Calculated properties

MgBrF (space group Pmmn) | r2SCAN+rVV10 | calculated band gap 3.8 eV
Au₃KS₂ (space group R-3m) | HSEsol | calculated band gap 2.2 eV